Computed values

## m-ZrO2, cobalt at the zirconium position, charge -2, spin 3/2, about C1 symmetry, nucleus: Zr with 7 O at 1.97 to 2.34 Å, 3.85 Å from the atom with the most spin
DD-PBE0 on HSE06 geometries results
remark: hardly checked against measurements for such a metal; the isotropic part is numerically unsure by about 3 MHz; the isotropic part lacks core polarization
isotropic ⁹¹Zr hyperfine coupling a: -2.09 MHz